Task: estimate the G0W0 with spin-orbit coupling result for LiBaAlF6 [P21/c].
Answer: theoretical bandgap energy 12.44 eV

Task: estimate the r2SCAN+rVV10 with HSE06 band edges result for the InGaSb2 (100) [zincblende (110)]/SnO2 (110) heterojunction.
Answer: valence band offset ΔE_v (positive if lower in the substrate) 3.07 eV and conduction band offset ΔE_c (positive if lower in the substrate) 0.332 eV

Q: What does r2SCAN+rVV10 with HSE06 band edges give for the AlGaAs2 (112) [zincblende (110)]/BiFeO3 (11-20) heterojunction?
A: The valence band offset ΔE_v (positive if lower in the substrate) is 2.08 eV and the conduction band offset ΔE_c (positive if lower in the substrate) is 0.449 eV.

Task: estimate the r2SCAN+rVV10 with HSE06 band edges result for the WO3 (001)/Sb2Te3 (0001) heterojunction.
Answer: valence band offset ΔE_v (positive if lower in the substrate) -2.53 eV and conduction band offset ΔE_c (positive if lower in the substrate) -1.08 eV